{"compound": "Sc₂InS", "space_group": "P6₃/mmc, no. 194", "method": "SevenNet-l3i5 (machine-learned potential)", "formation energy [eV per atom]": -1.19}
{"compound": "ordered LaCN₂Br₀.₅Cl₀.₅", "space_group": "P1̄, no. 2", "system": "m/n superlattice, m = 2, n = 2", "method": "DFT-r2SCAN", "formation energy [eV per atom]": -1.47}
{"compound": "InBiTeSe", "space_group": "R-3m", "system": "2 + 2 superlattice", "method": "DFT-HSE06", "formation energy [eV per atom]": -0.33}
{"compound": "Sr2BiBr", "space_group": "R-3m", "method": "DFT-HSE06", "formation energy [eV per atom]": -1.53}